Simulation summary

YScAs(101) (P4/nmm), 3.6 Å thin film by r2SCAN => γ_surf 1.17 J/m²
TaRh6Pt5 (Cmmm), (010) surface, 5.8 Å film by r²SCAN+SOC (remark: doubtful: it includes the strain energy of another functional's geometry) => γ_surf 2.20 J/m²
Sr5S4Se (C2/m), (100) surface, 12.3 Å film by HSEsol (remark: doubtful: it includes the strain energy of another functional's geometry) => γ_surf 1.19 J/m²
Ca4Ag2Ga (R-3m), (0001) surface, 8.3 Å film by HSE06 (remark: doubtful: it includes the strain energy of another functional's geometry) => γ_surf 0.43 J/m²